Simulation summary

Formula & Symmetry & Functional & Remark & Energy relative to the composition-weighted average of Tl$_{2}$CS$_{3}$ and Tl$_{2}$CSe$_{3}$ in their C2/c forms [meV per atom] \\
\hline
Tl$_{4}$C$_{2}$Se$_{5}$S & P1, no. 1 & revPBE0 & doubtful: it includes the strain energy of another functional's geometry & -2.235 \\